Task: estimate the r²SCAN result for an O atom (bonded to 1 In and 3 Zn; 2.88 Å from the defect) at interstitial H (charge -1; as a hydroxyl; nearest metals Zn at 2.2 Å, In at 2.6 Å, Ga at 2.6 Å, In at 2.7 Å and In at 2.8 Å) in amorphous InGaZnO4 quenched at 3 K/ps (remark: such values missed their lab check; a learned potential made the glass; metals trap two of the electrons, and in HSE06 such forms are almost never as stable as charge +1; includes a lasting rearrangement of the glass).
Answer: ¹⁷O NMR quadrupolar coupling parameter C_Q 1.61 MHz and asymmetry parameter η of the electric field gradient tensor 0.82